Computed values

r2SCAN molecular dynamics run on β-Si₃N₄(0001) with NH₂ and NH coverages of 6.0 and 6.0 nm⁻², one impact of a neutral 25 eV Ar atom, incident along the normal, on a line that passes 1.55 Å from H 0.1 Å above the top and 0.40 Å from H 0.8 Å below the top, slab at 0 K, depths below the host's highest atom, negative above it (remark: one trajectory, not a mean) finished: depth of the impinging particle after 1.2 fs of simulation time = -2.68 angstrom, depth of the impinging particle after 7.1 fs of simulation time = -2.03 angstrom, depth of the impinging particle after 13 fs of simulation time = -1.38 angstrom, depth of the impinging particle after 19 fs of simulation time = -0.75 angstrom, depth of the impinging particle after 26 fs of simulation time = -0.10 angstrom, depth of the impinging particle after 28.7 fs of simulation time = 0.10 angstrom